Calculated properties

Calculations on Cr on Si's site in α-quartz SiO2 in P3221 (charge +1, spin 1/2, about C2 symmetry, nucleus: O with 2 Si at 1.60 to 1.62 Å, 3.98 Å from the atom with the most spin, mean of 2 alike) with HSE06 yield an oxygen-17 hyperfine interaction tensor eigenvalue closest to zero of -0.02 MHz, a principal component of A(¹⁷O) with the second-largest magnitude of -0.64 MHz, a ¹⁷O HFC principal value A_ii (greatest in magnitude) of -1.16 MHz and a core-polarization contribution to the ¹⁷O isotropic hyperfine coupling constant of -0.22 MHz.

With HSE06, we obtain for a Si-for-Hf substitution (SiHf) in baddeleyite-type hafnium(IV) oxide (charge -1, spin 1/2, about C1 symmetry, nucleus: O with 1 Si at 1.70 Å and 2 Hf at 2.13 Å, 1.7 Å from the atom with the most spin) an oxygen-17 hyperfine interaction tensor eigenvalue closest to zero of -23.0 MHz, a principal component of A(¹⁷O) with the second-largest magnitude of -23.6 MHz, a ¹⁷O HFC principal value A_ii (greatest in magnitude) of -46.9 MHz and a core-polarization contribution to the ¹⁷O isotropic hyperfine coupling constant of 5.66 MHz.

Calculations on the vacancy–vacancy complex (VAl–VO) in theta-aluminum(III) oxide (charge -2, spin 1/2, on the Al site with 4 O at a mean 1.77 Å and the O site with 3 Al at a mean 1.83 Å, about Cs symmetry, nucleus: O with 4 Al at 1.80 to 2.06 Å, 1.93 Å from the atom with the most spin, mean of 2 alike) with HSE06 yield an oxygen-17 hyperfine interaction tensor eigenvalue closest to zero of -31.1 MHz, a principal component of A(¹⁷O) with the second-largest magnitude of -31.2 MHz, a ¹⁷O HFC principal value A_ii (greatest in magnitude) of -43.8 MHz and a core-polarization contribution to the ¹⁷O isotropic hyperfine coupling constant of 2.70 MHz.